1T-SSeSn / PBE+D3(BJ) (remark: without LO-TO splitting) / top zone-centre optical mode: 307 cm^-1